DFT results

r²SCAN+rVV10 shifted to the HSE06 gap run on CuMn₂InSe₄ [I-42m] finished: static refractive index n(0) = 2.64, electronic part of the relative permittivity (ε_el) = 6.99, refractive index at a wavelength of 589 nm = 3.07, optical anisotropy Δn in the long-wavelength limit = 0.026, optical birefringence at 589 nm = 0.043, absorption threshold for vertical transitions at α = 1 μm⁻¹ = 1.97 eV
hybrid DFT (HSE06) run on AlTe [R-3m] finished: calculated smallest direct band-gap energy E_g,dir = 2.24 eV, bandgap calculated with spin–orbit coupling (SOC) = 1.50 eV, calculated spin-orbit-corrected direct band-gap energy = 2.17 eV